First-principles data

Crystal, Symmetry, Theory, Result
orthorhombic Ta(PO4)2, #62, r²SCAN, Vzz(Ta) 9.60 ×10²¹ V/m²; (Vxx − Vyy)/Vzz at the Ta site 0.74; abs(CQ) for Ta 736 MHz; highest NQR transition frequency for Ta 149 MHz
orthorhombic TlLa2CuSe4, #63, r2SCAN+rVV10, Vzz(Cu) -1.53 ×10²¹ V/m²; (Vxx − Vyy)/Vzz at the Cu site 1; abs(CQ) for Cu 8.16 MHz; highest NQR transition frequency for Cu 4.71 MHz